DFT results

When the (110) surface of Heusler ZrCu2Al (Fm-3m) (8.7 Å film) is calculated with PBE, the DOS near E_F (about ±0.2 eV) is 0.492 states/eV per atom. When neutral antisite titanium on the ruthenium sublattice (next to 2 Nb and 6 Ti) in Ti5NbRu6 (I4/mmm) (24-atom cell) is calculated with PBEsol (remark: doubtful), the DOS near E_F (about ±0.4 eV) is 0.468 states/eV per atom. When the (001) surface plane of Zr2Ag (I4/mmm) (12.1 Å film) is calculated with PBE, the DOS near E_F (about ±0.2 eV) is 1.426 states/eV per atom. When silver at the gold position (site 1 of 2) in AuSn2In2 (C2) (1 in 6) is calculated with PBEsol, the substitution energy is 0.6 eV. We ran PBE on the (11-20) surface plane of In2PSb (P3m1) (8.9 Å film) and found that its E_surf is 0.3 J m⁻². When zinc-blende GaSb (F-43m) is calculated with r2SCAN+D4, the volume per atom is 28 A^3/atom. We ran PBEsol on InAlPSb (R3m) and found that its volume per atom is 27 A^3/atom. We ran r²SCAN on a (100) film of AlCu (about 11 Å thick, with Sn for the outermost Al) and found that its DOS near E_F (about ±0.2 eV) is 0.258 states/eV per atom. We ran optB88-vdW on a neutral germanium vacancy (site 5 of 5) in SnGe7 (Amm2) (32-atom cell, Sn-rich) (remark: doubtful: it includes the strain energy of another functional's geometry) and found that its formation enthalpy is 2.3 eV. When Fe3Co5Pt2 (P4/mmm) is calculated with PBEsol (remark: doubtful: it includes the strain energy of another functional's geometry), the formation energy per atom is 0.0 eV/atom. When NbCu (P63/mmc) is calculated with PBEsol, the a-axis lattice constant is 3.976 Å, the unit-cell parameter c is 4.663 Å, the ρ is 8.138 g/cm^3, the mean nearest-neighbor separation is 2.453 Å and the minimum nearest-neighbour distance is 2.331 Å. When the (100) surface plane of In3GaTe4 (I-42m) (8.3 Å film) is calculated with r²SCAN, the ionisation energy is 5.3 eV. We ran PBEsol on tellurium at the arsenic position (site 6 of 6) in In3Ga2AlAs6 (P3m1) (1 in 18) and found that its a-axis lattice constant is 4.199 Å, its unit-cell parameter c is 20.48 Å, its doped-site bond distance d_avg, averaged over the 4 nearest neighbours is 2.789 Å and its relative variation of the volume per atom is 2.124 %. We ran HSE06 on Sb2O2BrI (P4mm) and found that its calculated direct gap E_g,dir is 2.354 eV. We ran LDA on WMo3N4 (P-3m1) and found that its DOS near E_F (about ±0.4 eV) is 0.417 states/eV per atom. We ran optB88-vdW on the (010) surface plane of m-HfO2 (5.2 Å film) (remark: doubtful: it includes the strain energy of another functional's geometry) and found that its E_surf is 2.9 J m⁻². When the (0001) surface plane of ilmenite-type MgGeO3 (9.2 Å film) is calculated with RPBE, the E_surf is 0.7 J m⁻². We ran r2SCAN+rVV10 on a nanosheet of InGaS2 (R3m) (4 layers) and found that its cleaving energy is 0.3 J m⁻². We ran r²SCAN on RbBi2 (Fd-3m) (remark: doubtful) and found that its DOS near E_F (about ±0.4 eV) is 0.403 states/eV per atom. We ran PBE on the (001) surface plane of MnFe6 (C2/m) (5.6 Å film) and found that its mean nearest-neighbor separation is 2.470 Å, its vertical distance between the film's topmost and bottommost nuclei is 4.912 Å and its minimum nearest-neighbour distance is 2.470 Å. When neutral antisite aluminum on the bismuth sublattice in rhombohedral BiAlO3 (R3c) (40-atom cell) is calculated with HSE06@PBE, the calculated largest gap near E_F is 4.226 eV and the calculated occupied-unoccupied gap is 4.226 eV. When a neutral arsenic vacancy (site 5 of 5) in In5GaPAs5 (P3m1) (36-atom cell) is calculated with PBEsol (remark: doubtful: the moment doesn't fit the electron count, so bands are partly filled on this k-mesh), the net spin magnetic moment per cell is 0.625 μ_B and the max. atomic spin moment m_s is 0.055 μ_B. We ran PBE+D3(BJ) on In2SeS (R3m) and found that its compression modulus is 28 GPa. We ran PBE on the (10-10) surface of CsRbCl2 (P-3m1) (12.0 Å film) (remark: doubtful: it includes the strain energy of another functional's geometry) and found that its E_surf is 0.2 J m⁻². When the (10-10) surface plane of hcp Cu (6.6 Å film) is calculated with WC, the calculated band gap is 0.0 eV. When bulk Cu (Fm-3m) is measured, the band gap is 0 eV (a metal, no gap). We ran PBEsol on the (100) surface of ScAlO3 (C2/m) (6.2 Å film) and found that its calculated band gap is 4.5 eV. We ran SevenNet-l3i5 (machine-learned potential) on Mg3CdZn4O8 (R-3m) and found that its formation energy per atom is -1.7 eV/atom. We ran LDA on a nanosheet of PbSnO2 (P4mm) (3 layers) (remark: doubtful: the gap is so narrow that the bands may be crossed or inverted) and found that its calculated band gap is 0.1 eV. When O substituting for N (next to 1 Ge and 2 Si) in GeSi5N8 (I-4) (1 in 16) is calculated with PBE, the net spin magnetic moment per cell is 1 μ_B and the max. atomic spin moment m_s is 0.225 μ_B. We ran PBEsol on a neutral zinc vacancy (site 3 of 3) in MgZn3O4 (Cm) (under -2.4% of biaxial strain in the (11-20) plane, 32-atom cell, from the pure elements) and found that its formation enthalpy is 5.6 eV. When the (11-20) surface plane of CuPt-ordered InGaSb2 (R3m) (8.9 Å film) is calculated with LDA, the ionisation energy is 4.8 eV. When the (110) surface plane of NaSi2N3 (Cmc21) (14.3 Å film) is calculated with HSE06@PBE, the ionisation energy is 5.3 eV.